ωB97X-D3(BJ) gives gaseous TeHI⁺ (doublet, cation of: hydridoiodotellurium) a d(Te–H) of 1.659 Å, a d(Te–I) of 2.558 Å and a θ(H–Te–I) of 95 degrees.

ωB97X-D3(BJ) predicts that gaseous TeH(NHMe) (name: hydrido(methylamido)tellurium) has a tellurium–hydrogen distance (centre to ligand) of 1.667 Å, a d(Te–N) of 2.004 Å and a θ(H–Te–N) of 98 degrees.

ωB97X-D3(BJ) gives gaseous TeH(NHMe)⁺ (doublet, cation of: hydrido(methylamido)tellurium) a tellurium–hydrogen distance (centre to ligand) of 1.653 Å, a d(Te–N) of 1.936 Å and a θ(H–Te–N) of 93 degrees.

ωB97X-D3(BJ) predicts that gaseous TeHBr⁻ (doublet, anion of: bromohydridotellurium) has a d(Te–H) of 1.649 Å, a d(Te–Br) of 3.026 Å and a θ(Br–Te–H) of 84 degrees.

PBE0-D3(BJ) predicts that gaseous TeH(hmds) (hmds: bis(trimethylsilyl)amido) has a Te-H bond distance, center to ligand of 1.671 Å, a Te-N bond distance, center to ligand of 2.028 Å, an intrinsic atomic orbital (IAO) charge of the central Te atom of 0.35 e and an atoms-in-molecules (AIM) charge of the central Te atom of 0.69 e.

ωB97X-D3(BJ) gives gaseous TeH(vinyl) (name: hydrido(vinyl)tellurium) a tellurium–hydrogen distance (centre to ligand) of 1.651 Å, a tellurium–carbon distance (centre to ligand) of 2.092 Å and a θ(C–Te–H) of 94 degrees.

ωB97X-D3(BJ) gives gaseous TeH(NMe2) (name: (dimethylamido)hydridotellurium) a tellurium–hydrogen distance (centre to ligand) of 1.669 Å, a d(Te–N) of 2.004 Å and a θ(H–Te–N) of 97 degrees.

PBE0-D3(BJ) gives gaseous TeH(iBu) a Te-H bond distance, center to ligand of 1.658 Å, a Te-C bond distance, center to ligand of 2.161 Å, an intrinsic atomic orbital (IAO) charge of the central Te atom of 0.12 e and an atoms-in-molecules (AIM) charge of the central Te atom of 0.39 e.

ωB97X-D3(BJ) gives gaseous TeH(OSiMe3)⁺ (doublet, cation of: hydrido(trimethylsiloxo)tellurium) a tellurium–hydrogen distance (centre to ligand) of 1.668 Å, a d(Te–O) of 1.845 Å and a θ(H–Te–O) of 98 degrees.